Calculated properties

anisotropic Eliashberg theory in PBEsol predicts that ZrBH (#166) has a superconducting critical temperature Tc (anisotropic Migdal–Eliashberg) of 0.0 K.
anisotropic Eliashberg theory in PBEsol gives BaPtCd2 (#63) a superconducting critical temperature Tc (anisotropic Migdal–Eliashberg) of 0.2 K.
anisotropic Eliashberg theory in PBEsol gives LaIr2Al (#166) a superconducting critical temperature Tc (anisotropic Migdal–Eliashberg) of 0.8 K.
anisotropic Eliashberg theory in PBEsol predicts that LaTh2 (#166) has a superconducting critical temperature Tc (anisotropic Migdal–Eliashberg) of 3.1 K.